According to r²SCAN, an O atom (bonded to 3 In and 1 Ga at 1.90 to 2.35 Å) in amorphous In-Ga oxide (In:Ga = 3:1) (defect-free, quenched sample 8) (remark: such values missed their lab check; a learned potential made the glass) has a ¹⁷O quadrupolar coupling constant C_Q of 1.49 MHz and an asymmetry parameter of the nuclear quadrupole interaction of 0.73. According to HSE06 on r2SCAN geometries, an O atom (bonded to 1 In, 1 Ga and 2 Zn; 2.84 Å from the defect) at an O vacancy holding one H (charge -1; as H on metal; the missing O was bonded to 2 In and 2 Zn; nearest metals In at 1.4 Å, In at 2.3 Å, Zn at 2.4 Å, Zn at 3.1 Å and Zn at 3.1 Å) in a-InGaZnO (In:Ga:Zn = 2:1:3) (remark: such values missed their lab check; a learned potential made the glass; it may ionize in a larger cell; metals trap two of the electrons, and in HSE06 such forms are almost never as stable as charge +1; the sign means little, as η is near 1) has a ¹⁷O quadrupolar coupling constant C_Q of -2.37 MHz. According to r²SCAN, an O atom (bonded to 3 Ga; 2.92 Å from the defect) at an O vacancy (charge 0; the missing O was bonded to 1 In and 2 Ga; nearest metals Ga at 1.3 Å, Ga at 1.8 Å, In at 2.4 Å, Ga at 3.3 Å and Ga at 3.6 Å) in amorphous In-Ga oxide (In:Ga = 1:5) (remark: such values missed their lab check; a learned potential made the glass) has a ¹⁷O quadrupolar coupling constant C_Q of 5.74 MHz and an asymmetry parameter of the nuclear quadrupole interaction of 0.21. According to HSE06 on r2SCAN geometries, an O atom (bonded to 2 In and 1 Ga at 1.80 to 2.18 Å) in amorphous In-Ga-O with In:Ga = 1:1 (defect-free, quenched sample 5) (remark: such values missed their lab check; a learned potential made the glass) has a ¹⁷O quadrupolar coupling constant C_Q of 4.70 MHz. At the LAK on r2SCAN geometries level, an O atom (bonded to 3 Ga; 3.77 Å from the defect) at an O vacancy holding one H (charge -1; as H on metal; the missing O was bonded to 3 Ga; nearest metals Ga at 1.9 Å, Ga at 2.0 Å, Ga at 2.2 Å, Ga at 3.0 Å and Ga at 3.2 Å) in amorphous Ga2O3 (remark: such values missed their lab check; a learned potential made the glass; metals trap two of the electrons) shows a ¹⁷O quadrupolar coupling constant C_Q of 3.68 MHz. At the HSE06 on r2SCAN geometries level, an O atom (bonded to 2 In and 2 Zn at 1.93 to 2.24 Å) in amorphous In-Zn-O with In:Zn = 1:5 (defect-free, quenched sample 4) (remark: such values missed their lab check; a learned potential made the glass; the sign means little, as η is near 1) shows a ¹⁷O quadrupolar coupling constant C_Q of -3.34 MHz. According to r²SCAN, an O atom (bonded to 1 Ga and 2 Zn; 2.84 Å from the defect) at an O vacancy holding one H (charge -1; as H on metal; the missing O was bonded to 1 In, 1 Ga and 2 Zn; nearest metals Ga at 1.9 Å, Zn at 2.1 Å, In at 2.4 Å, Zn at 2.6 Å and In at 3.3 Å) in a-InGaZnO (In:Ga:Zn = 1:1:4) (remark: such values missed their lab check; a learned potential made the glass; it may ionize in a larger cell; metals trap two of the electrons, and in HSE06 such forms are almost never as stable as charge +1) has a ¹⁷O quadrupolar coupling constant C_Q of 5.76 MHz and an asymmetry parameter of the nuclear quadrupole interaction of 0.76. According to HSE06 on r2SCAN geometries, an O atom (bonded to 2 In and 2 Ga; 2.64 Å from the defect) at an O vacancy (charge +2; the missing O was bonded to 3 Ga; nearest metals Ga at 2.2 Å, Ga at 2.5 Å, Ga at 2.6 Å, Ga at 2.8 Å and Ga at 3.1 Å) in amorphous In-Ga-O with In:Ga = 2:1 (remark: such values missed their lab check; a learned potential made the glass; the structure isn't a minimum in HSE06) has a ¹⁷O quadrupolar coupling constant C_Q of 2.90 MHz. According to HSE06 on r2SCAN geometries, an O atom (bonded to 2 In, 1 Ga and 1 Zn; 2.93 Å from the defect) at interstitial H (charge -1; as a hydroxyl; nearest metals Ga at 2.3 Å, Ga at 2.3 Å, Ga at 2.7 Å, In at 2.8 Å and In at 2.9 Å) in a-InGaZnO (In:Ga:Zn = 2:3:1) (remark: such values missed their lab check; a learned potential made the glass; metals trap two of the electrons, and in HSE06 such forms are almost never as stable as charge +1) has a ¹⁷O quadrupolar coupling constant C_Q of 2.72 MHz. According to r²SCAN, an O atom (bonded to 1 Ga and 2 Zn; 3.44 Å from the defect) at an O vacancy (charge +2; the missing O was bonded to 2 Ga and 1 Zn; nearest metals Zn at 2.5 Å, Ga at 2.9 Å, Ga at 2.9 Å, Zn at 2.9 Å and Ga at 3.1 Å) in amorphous Ga-Zn oxide (Ga:Zn = 1:1) (remark: such values missed their lab check; a learned potential made the glass; includes a lasting rearrangement of the glass) has a ¹⁷O quadrupolar coupling constant C_Q of 5.29 MHz and an asymmetry parameter of the nuclear quadrupole interaction of 0.85. According to LAK on r2SCAN geometries, an O atom (bonded to 4 In; to 3 In without the defect; 3.67 Å from the defect) at an O vacancy (charge 0; the missing O was bonded to 3 In; nearest metals In at 1.9 Å, In at 2.0 Å, In at 2.3 Å, In at 2.5 Å and In at 3.4 Å) in non-crystalline In2O3 (remark: such values missed their lab check; a learned potential made the glass; it may ionize in a larger cell; includes a lasting rearrangement of the glass) has a ¹⁷O quadrupolar coupling constant C_Q of -1.60 MHz. At the r²SCAN level, an O atom (bonded to 1 In and 2 Ga at 1.84 to 2.13 Å) in a-InGaZnO (In:Ga:Zn = 1:4:1) (defect-free, quenched sample 6) (remark: such values missed their lab check; a learned potential made the glass) shows a ¹⁷O quadrupolar coupling constant C_Q of 5.63 MHz and an asymmetry parameter of the nuclear quadrupole interaction of 0.49. At the r²SCAN level, an O atom (bonded to 2 Ga at 1.81 to 1.86 Å) in a-InGaZnO (In:Ga:Zn = 1:2:1) (defect-free, quenched sample 8) (remark: such values missed their lab check; a learned potential made the glass) shows a ¹⁷O quadrupolar coupling constant C_Q of 4.79 MHz and an asymmetry parameter of the nuclear quadrupole interaction of 0.63. At the LAK on r2SCAN geometries level, an O atom (bonded to 3 In and 1 Zn; 2.87 Å from the defect) (the lower in coupling of 2 such) at interstitial H (charge -1; as H on metal; nearest metals In at 1.8 Å, In at 2.0 Å, Zn at 2.9 Å, Zn at 3.1 Å and In at 3.4 Å) in amorphous In-Zn oxide (In:Zn = 2:1) (remark: such values missed their lab check; a learned potential made the glass; usually not the lowest form at this charge) shows a ¹⁷O quadrupolar coupling constant C_Q of -0.31 MHz. According to HSE06 on r2SCAN geometries, an O atom (bonded to 2 In and 2 Zn; 2.66 Å from the defect) at interstitial H (charge -1; as H on metal; nearest metals Zn at 1.8 Å, In at 2.0 Å, In at 2.1 Å, Zn at 2.9 Å and Zn at 2.9 Å) in amorphous In-Zn-O with In:Zn = 1:2 (remark: such values missed their lab check; a learned potential made the glass; usually not the lowest form at this charge; includes a lasting rearrangement of the glass) has a ¹⁷O quadrupolar coupling constant C_Q of 2.74 MHz. At the r²SCAN level, an O atom (bonded to 2 In and 1 Ga at 1.85 to 2.15 Å) in a-InGaZnO (In:Ga:Zn = 3:2:1) (defect-free, quenched sample 7) (remark: such values missed their lab check; a learned potential made the glass) shows a ¹⁷O quadrupolar coupling constant C_Q of 5.64 MHz and an asymmetry parameter of the nuclear quadrupole interaction of 0.43. At the r²SCAN level, an O atom (bonded to 2 Ga and 1 Zn at 1.85 to 1.96 Å) in amorphous Ga-Zn-O with Ga:Zn = 1:2 (defect-free, quenched sample 7) (remark: such values missed their lab check; a learned potential made the glass) shows a ¹⁷O quadrupolar coupling constant C_Q of 5.25 MHz and an asymmetry parameter of the nuclear quadrupole interaction of 0.29. At the HSE06 on r2SCAN geometries level, an O atom (bonded to 3 In; 3.54 Å from the defect) at interstitial H (charge -1; as H on metal; nearest metals Ga at 1.7 Å, In at 1.9 Å, Zn at 2.8 Å, Zn at 2.9 Å and Zn at 3.2 Å) in a-InGaZnO (In:Ga:Zn = 1:1:2) (remark: such values missed their lab check; a learned potential made the glass; usually not the lowest form at this charge) shows a ¹⁷O quadrupolar coupling constant C_Q of 6.12 MHz. At the HSE06 on r2SCAN geometries level, an O atom (bonded to 1 In and 3 Zn; 3.32 Å from the defect) at interstitial H (charge +1; as a hydroxyl; nearest metals Zn at 2.4 Å, In at 2.7 Å, In at 2.7 Å, In at 2.8 Å and Zn at 2.9 Å) in a-InGaZnO (In:Ga:Zn = 2:1:2) (remark: such values missed their lab check; a learned potential made the glass) shows a ¹⁷O quadrupolar coupling constant C_Q of 3.49 MHz. According to r²SCAN, an O atom (bonded to 1 In, 1 Ga and 1 Zn; 3.08 Å from the defect) at interstitial H (charge +1; as a hydroxyl; nearest metals Zn at 2.3 Å, Zn at 2.5 Å, Ga at 2.7 Å, Ga at 3.0 Å and In at 3.0 Å) in amorphous InGaZnO4 (cooled at 270 K/ps) (remark: such values missed their lab check; a learned potential made the glass) has a ¹⁷O quadrupolar coupling constant C_Q of 4.34 MHz and an asymmetry parameter of the nuclear quadrupole interaction of 0.30. At the HSE06 on r2SCAN geometries level, an O atom (bonded to 3 In and 1 Zn; 3.71 Å from the defect) at interstitial H (charge -1; as H on metal; nearest metals In at 1.9 Å, In at 2.0 Å, In at 2.8 Å, Zn at 3.0 Å and In at 3.2 Å) in amorphous In-Zn-O with In:Zn = 5:1 (remark: such values missed their lab check; a learned potential made the glass; usually not the lowest form at this charge; includes a lasting rearrangement of the glass) shows a ¹⁷O quadrupolar coupling constant C_Q of 2.15 MHz. At the LAK on r2SCAN geometries level, an O atom (bonded to 2 Ga and 1 Zn; 3.70 Å from the defect) at interstitial H (charge +1; as a hydroxyl; nearest metals Ga at 2.4 Å, Ga at 2.5 Å, Zn at 2.6 Å, Zn at 2.7 Å and Ga at 2.9 Å) in a-InGaZnO (In:Ga:Zn = 1:3:6) (remark: such values missed their lab check; a learned potential made the glass) shows a ¹⁷O quadrupolar coupling constant C_Q of 4.81 MHz. According to LAK on r2SCAN geometries, an O atom (bonded to 2 In and 1 Ga; 3.49 Å from the defect) at interstitial H (charge +1; as a hydroxyl; nearest metals Ga at 2.5 Å, Ga at 2.6 Å, Ga at 2.8 Å, Ga at 2.9 Å and In at 3.1 Å) in amorphous In-Ga oxide (In:Ga = 1:2) (remark: such values missed their lab check; a learned potential made the glass; includes a lasting rearrangement of the glass) has a ¹⁷O quadrupolar coupling constant C_Q of 5.86 MHz. According to HSE06 on r2SCAN geometries, an O atom (bonded to 3 In and 2 Zn; 3.31 Å from the defect) at an O vacancy holding one H (charge +1; as H on metal; the missing O was bonded to 3 In; nearest metals In at 1.9 Å, In at 2.3 Å, In at 2.6 Å, Zn at 3.3 Å and Zn at 3.3 Å) in amorphous In-Zn-O with In:Zn = 1:1 (remark: such values missed their lab check; a learned potential made the glass; includes a lasting rearrangement of the glass; the sign means little, as η is near 1) has a ¹⁷O quadrupolar coupling constant C_Q of 0.96 MHz.